Calculated properties

Crystal & Symmetry & Functional & Result \\
\hline
Cd$_2$Al$_3$CrS$_8$ & R-3m & PBE & density ρ 3.680 g/cc; mean NN distance 2.449 Å; unit-cell edge length a 7.306 Å; c 17.99 Å; average distance from Cr to its 6 nearest neighbors 2.438 Å; average distance from Al to its 6 nearest neighbors 2.444 Å \\
MgCd$_2$Zn$_2$S$_5$ & Cm & HSE06@PBE & calculated largest eigenvalue gap in the neighborhood of the Fermi level 2.674 eV; calculated ε(lowest unoccupied) − ε(highest occupied) 2.674 eV \\